First-principles data

Cd5ZnS3Te3 (Cm), Hg-for-Cd substitution (site 2 of 5), substitution level 1/15 by PBE0 => computed widest gap in the density of states around EF 2.005 eV, computed E_gap (HOMO-LUMO) 2.005 eV